{"formula": "MoNi6Si", "sg": "Fm-3m", "case": "(111) surface", "xc": "r2SCAN meta-GGA", "surface energy [J/m2]": 1.92}
{"formula": "Ta4WC4", "sg": "Pnma", "xc": "r2SCAN meta-GGA", "density [g cm⁻³]": 14.98, "E_hull (compound itself excluded from the hull) [meV per atom]": 29, "cohesive energy (E_coh) [eV per atom]": 8.39, "total density of states (TDOS) at EF [per eV per atom]": 0.33}
{"formula": "tetragonal Pb5Rh2LiK", "sg": "#140", "xc": "r2SCAN meta-GGA", "calculated E_gap [eV]": 0.00}
{"formula": "monoclinic Be2Au4O8H3F3", "sg": "#11", "xc": "r2SCAN+rVV10", "bulk modulus [GPa]": 99}
{"formula": "(112) tetragonal Au2CaGe2 surface", "sg": "#139", "xc": "r2SCAN meta-GGA", "surface energy [J/m2]": 0.70}
{"formula": "Ba11BiCu6W6O36", "sg": "P1", "xc": "r2SCAN+U", "largest atomic magnetic moment [Bohr magnetons]": 0.73, "magnetic polarization J [T]": 0.01, "energy change from FM to the most stable non-FM ordering [meV per magnetic atom]": -14}
{"formula": "(01-12) alpha-GeTe surface", "sg": "#160", "xc": "r2SCAN+rVV10", "surface energy [J/m2]": 0.37}
{"formula": "monoclinic SeS3", "sg": "#4", "xc": "r2SCAN meta-GGA", "formation energy from the elements [eV per atom]": 0.04}
{"formula": "hexagonal Ir2Se3O9", "sg": "#176", "xc": "HSE06 hybrid DFT", "calculated E_gap [eV]": 3.18}
{"formula": "monoclinic Be2ZnSe3", "sg": "#9", "xc": "r2SCAN meta-GGA", "bulk modulus [GPa]": 74}
{"formula": "(112) tetragonal ordered TiOs2Sn0.5Ge0.5 surface", "sg": "#123", "xc": "r2SCAN meta-GGA", "work function φ [eV]": 4.55}
{"formula": "Ca2MgWO6", "sg": "P21/c", "xc": "HSE06 hybrid DFT", "calculated E_gap [eV]": 4.87}